First-principles data

Formula, System, Method, Remark, Quadrupole coupling constant C_Q of ¹¹⁵In [MHz]
amorphous InGaZnO4, "In atom (bonded to 5 O; 3.97 Å from the defect) at an O vacancy holding one H (charge +1; as H on metal; the missing O was bonded to 1 In, 1 Ga and 2 Zn; nearest metals Ga at 1.9 Å, In at 2.3 Å, Zn at 2.6 Å, Zn at 3.1 Å and In at 3.6 Å)", HSE06 on r²SCAN geometries, "such values missed their lab check, which had only other elements; a learned potential made the glass; includes a lasting rearrangement of the glass", -162